Computed values

With PBEsol on r2SCAN+rVV10 geometries, we obtain for a rutile TiO₂ supercell (16 formula units) containing 1 interstitial Li plus 1 Sc substituting for Ti (lowest arrangement found, stress-free, space group P1, the ideal rutile cell's axes a ≤ b) (remark: not checked against measurements; the rutile cell can't hold a distortion that may lower it) a mean Born effective charge of O along a of -2.93 e, a mean Born effective charge of O along b of -2.99 e, a mean Born effective charge of O along c of -3.62 e, a mean Born effective charge of Li along a of 1.09 e, a mean Born effective charge of Li along b of 1.08 e and a mean Born effective charge of Li along c of 1.04 e.